[DD-PBE0 on HSE06 geometries] ferroelectric orthorhombic HfO2, point defect Mg_Hf, charge -1, spin 1/2, about C1 symmetry, nucleus: Hf with 7 O at 2.02 to 2.24 Å, 2.24 Å from the atom with the most spin (remark: this charge is never the stable one; the electron may be partly the host's own): Voronoi spin population of the atom = -0.010 electrons
[r²SCAN on HSE06 geometries] 4H-SiC, point defect Mo_Si, 4H polytype, charge -1, spin 3/2, on the quasi-cubic site of Si, about Cs symmetry, nucleus: Si with 4 C at 1.85 to 1.91 Å, 3.06 Å from the atom with the most spin, mean of 3 alike: Voronoi spin population of the atom = 0.020 electrons